* OH-terminated m-HfO2(-111) (terminal OH: 2.3 nm⁻², bridging OH: 2.3 nm⁻²), Cl atom (in Cl3Ge; bonded to Ge, and to Hf of the surface; one of 2 alike) of reacted GeCl4 (split into Cl3Ge (on Hf and O) and Cl (on Hf)), adsorption density 0.76 nm⁻²: r2SCAN on r2SCAN+rVV10 geometries (remark: other products may be lower) net Bader charge of the chlorine atom in the ground state -0.59 e, Bader charge of Cl with the core hole (hole charge included) 0.06 e, change in adsorbate Bader electron population from the ground state to the core-hole state (overestimates electron transfer) 0.26, spread of the Cl 2p3/2 initial-state shifts across like atoms (highest minus lowest) 0.30 eV
* (111)-oriented CoSi2 with a bare surface ending in the atomic planes Si, Co, Si, Cl atom (bonded to Si and Co of the surface; one of 2 alike) of reacted SnCl4 (split into Cl2Sn (on Co and Si) and 2 × Cl (on Co and Si)), adsorption density 0.91 nm⁻²: r2SCAN on r2SCAN+rVV10 geometries (remark: other products may be lower) net Bader charge of the chlorine atom in the ground state -0.67 e, Bader charge of Cl with the core hole (hole charge included) -0.10 e, change in adsorbate Bader electron population from the ground state to the core-hole state (overestimates electron transfer) 0.51, spread of the Cl 2p3/2 initial-state shifts across like atoms (highest minus lowest) 0.07 eV